Calculated properties

tetragonal Bi3Ba4KO in I4/mcm, #140 by DFT (PBE) => crystal density 5.83 g/cc, energy above the lowest-energy combination of other phases -45 meV atom⁻¹, atomization energy per atom 3.39 eV/atom
rhombohedral NbSi2N4 in R3m, #160 by DFT (r2SCAN) => crystal density 4.43 g/cc, energy above the lowest-energy combination of other phases 111 meV atom⁻¹, atomization energy per atom 6.14 eV/atom